Simulation summary

formula & space group & case & observed & functional & remark & net magnetic moment [μB/atom] \\
\hline
Zn3InCrO6 & R3m, No. 160 & - & - & r²SCAN & - & 0.27 \\
CoCuIn2 & P4/mmm, No. 123 & - & - & PBEsol & not the ground state & 0.16 \\
Co2PtPd & Pmmm, No. 47 & biaxially strained by +1.5% in the (001) plane & - & LDA & - & 1.08 \\
Fe3Co2 & C2/m & +2% biaxial strain in the (010) plane, other dimensions held & - & PBE & - & 2.29 \\
Gd2Ru3Fe3Si4 & P2/m, No. 10 & - & - & revPBE+U & - & 1.52 \\
RuFeAl2 & P4/mmm, No. 123 & under 2 GPa & - & PBEsol & doubtful & 0.21 \\
MnCl2 & C2/m, No. 12 & +2% uniaxial deformation along [100], cell otherwise fixed & - & rev-vdW-DF2 & - & 0.00 \\
RuCoNi2Al4 & R-3m & - & - & WC & - & 0.14 \\
Ni2In-type Mn2Sn & - & - & saturation moment per atom 0.9 μB & revTPSS & - & 2.03 \\
CoFe2Ni & P4mm, No. 99 & - & - & PBE & - & 1.83 \\
Cr2PBr2I & Pmm2, No. 25 & +4.5% [100]/[001] shear strain & - & rev-vdW-DF2 & - & 1.00 \\
α-Co & - & biaxially strained by -1.5% in the (0001) plane & unstrained Co (P63/mmc): saturation moment per atom 1.74 μB (0 K) & r²SCAN & - & 1.78 \\
Fe3PdNi2 & C2/m, No. 12 & - & - & WC & - & 1.61 \\
YMn2O4 & C2/c & - & - & PW91 & not the ground state & 1.29 \\
WCoGe & P-62m & - & - & PBE & - & 0.34 \\
NiHfO3 & R-3, No. 148 & AFM, alternating (10-10) planes & - & PBE & - & 0.00 \\